Computed values

compound  symmetry  case  functional  remark  result
Br-substituted m-ZrO2(-111), initially bare, with 3.0 O per nm² removed and 2 Br added for each  -  A = 1.33 nm² per surface cell  r²SCAN+rVV10  -  mean net atomic charge (Bader) before modification, surface Zr that gains 1 added Br neighbours 2.65 e; q_Zr from Bader analysis, averaged over surface Zr with 1 bonded added Br, after modification 2.62 e; average initial length of the Zr–O back bonds left unbroken by the modification, for surface Zr atoms that bond to 1 added Br 2.165 angstrom; average backbond length to O after the modification for surface Zr bound to 1 of the added Br (intact backbonds only) 2.143 angstrom
gallium nitride (GaN)  P63mc  slip by 1/3[1-100] on the (0001) plane, glide set, ε⊥ = +3% (tension positive), work against the corresponding fixed normal stress included  DFT (r2SCAN)  -  magnitude of the slip displacement vector 1.838 angstrom
Y2Rh3Ge  R-3m  (11-20) top surface, current along [1-10-1], single crystal with fully diffuse surfaces  r²SCAN + a Boltzmann size-effect model  not checked against measurements; its bulk resistivity comes from a calculation that missed its lab check  ρ(295 K) of a square wire, w = h = 5 nm 50.8 μΩ cm; ρ(295 K) of a square wire, w = h = 10 nm 38.2 μΩ cm; ρ(295 K) of a square wire, w = h = 20 nm 31.7 μΩ cm
bare W(110) surface  -  tetrakis(dimethylamido)hafnium adsorbed on a full inhibitor layer of aniline (bound by aniline → C6H6N* + ½ H2; 2.0 per nm²), slab cell with a surface area of 1.48 nm²  optB88-vdW//r²SCAN+rVV10  not checked against measurements; its electronic state is in doubt  molecular adsorption energy (negative if bound) -1.12 eV
bare Ru(0001) surface  -  reaction Hf(NMe2)4 → C8H23HfN4* + H* (by C-H scission; Hf(NMe2)4 = tetrakis(dimethylamido)hafnium) at a full inhibitor layer of CF3COOH (bound by CF3COOH → C2O2F3* + ½ H2; 6.3 per nm²), less one molecule per cell,, 1.57 nm² periodic slab, gas held at 10 Pa  transition-state theory on r²SCAN+rVV10  not checked against measurements; assumes that the H is carried off; the adsorbed precursor is ionized, so this holds only at about one per cell; with estimated vibrations  log10 of the site-normalised net rate (s⁻¹) at 150 °C, parallel reactions not considered -5.0; log10 of the site-normalised net rate (s⁻¹) at 250 °C, parallel reactions not considered -5.3; log10 of the site-normalised net rate (s⁻¹) at 350 °C, parallel reactions not considered -5.5
CsCl-type RuAl(110) / MnP-type NiSi(010) junction  -  stacking from bottom to top, 9:4 coincidence cell, strain ≤ 2%, close-packed rows rotated by 9° from one crystal to the next  DFT (PBEsol)  the same calculation in r2SCAN missed its lab check; an idealized interface; a lower structure may exist  W_adh for RuAl (bottom)/NiSi (top) 4.37 J m⁻²
a-InGaZnO4 model prepared by cooling at 3 K/ps  -  interstitial H (charge -1; with two electrons trapped on metals)  DFT (r2SCAN)  not checked against measurements; a learned potential made the glass; without the cell's charged background, about 0.2 eV higher per unit of positive charge; with the core hole its sign may differ; some sites may ionize in a larger cell; some sites aren't minima in HSE06; most sites include a lasting rearrangement of the glass; most sites are probably less stable than at charge +1  initial-state O 1s core-electron binding energy shift (ΔCEBE) from the same atoms in the defect-free host, averaged over non-hydroxyl O within 4 Å of the defect, mean of 28 sites sampled -0.03 eV; initial-state O 1s binding energy shift (averaged over non-hydroxyl O within 4 Å of the defect, relative to the same atoms in the defect-free structure, minimum of 28 sites) -0.32 eV; initial-state O 1s binding energy shift (averaged over non-hydroxyl O within 4 Å of the defect, relative to the same atoms in the defect-free structure, maximum of 28 sites) 0.28 eV
F at the fcc Cu Σ9 (221)[1-10] symmetric tilt GB  -  1 solute atom per 0.77 nm²  DFT (PBEsol)  only its sign in r2SCAN was checked against measurements  Rice-Wang embrittlement energy per solute atom, signed negative for embrittlers and positive for cohesion enhancers, solute not redistributed after cleavage -1.51 eV
dissociative attachment process e + CH2Cl2 → Cl + CH2Cl⁻ in the gas phase  -  -  ωB97M-V//ωB97X-D3(BJ)  not checked against measurements  0 K thermochemical threshold energy 2.70 eV
the reaction Rh(Me-amd)(CO)2(g) + 13/2 H2O2(g) → Rh(s) + 4 CO2(g) + 2 HCN(g) + 3 H2(g) + 7 H2O(g)  -  Me-amd: N,N'-dimethylacetamidinate  CCSD(T) with measured sublimation enthalpies  -  enthalpy of reaction at 298 K -19.65 eV
bare CoSi2(111), ending in a Si-Co-Si trilayer  -  Cl atom (bonded to Si and Co of the surface) of reacted Si2Cl6 (split into Cl5Si2 (on Co) and Cl (on Co and Si)), coverage 0.91 per nm²  r²SCAN on r²SCAN+rVV10 geometries  other products may be lower  ground-state Bader charge of Cl -0.65 e; QTAIM charge of Cl in the presence of the core hole, including the hole's charge -0.09 e; number of electrons gained by the adsorbate on core-hole formation from Bader analysis, which overestimates the charge transfer 0.50
aqueous conversion of [Ce(HO2)(H2O)6]²⁺ (distorted square antiprismatic, doublet, ligand bound by 1 O and 1 OH, protonated at coordinated O) to [Ce(HO2)(H2O)7]²⁺ (capped square antiprismatic, doublet, ligand bound by 1 O and 1 OH, protonated at coordinated O)  -  balanced by liquid water; ligand, in any protonation state: peroxide  ωB97M-V/SMD//B3LYP-D4 with no outer waters  not checked against measurements  standard Gibbs energy change (ΔG°, 25 °C) -3.0 kJ mol⁻¹
Si-I  -  Cd_{Si} center, ground-state structure at each charge state q  DFT (r2SCAN)  -  ΔV_rel (q = -2, EF = EV) 9.4 Å3; trace of the relaxation volume tensor for q = -2, EF at the CBM 15.0 Å3; dΔE_f/dε for (001) in-plane biaxial strain (positive in tension), q = -2, εF = 0 at the VBM -72 meV/%; formation energy strain slope, uniaxial tension ∥ [110], q = -2, EF − E_VBM = 0 -34 meV/%
the gas-phase reaction Fe(C4H6)(CO)3 → Fe(C4H6)(CO)2 + CO  -  C4H6: butadiene  ωB97M(2)//PBE0-D3(BJ)  this method missed its lab check; far from the other functionals; a ground state's spin is unsure  BDE at 298 K 325.1 kJ mol⁻¹
amorphous WO3 with 4.1 OH/nm² (model of the native oxide on W)  -  reaction Hacac → acac* + H* (by O-H scission; Hacac = acetylacetone (enol)), slab cell with a surface area of 1.46 nm²  ωB97M-V//r²SCAN+rVV10  r2SCAN+rVV10 missed its lab check on barriers; from a constrained structure, not a true saddle; one patch of a glass that a learned potential made  reaction barrier from the adsorbed state 0.91 eV; transition-state energy referenced to the reactants at infinite separation -0.19 eV
initially adsorbate-free TiN(100) slab with F added at an areal density of 1.4 nm⁻²  -  recoil ejection of F from the surface, momentum imparted along the outward normal to the topmost atom, F, held to the surface by 1 F-Ti bond, 0.71 nm² surface cell at 0 K  DFT (r2SCAN)  not checked against measurements  energy required to fully detach neutral F without re-optimisation of any atomic positions 6.12 eV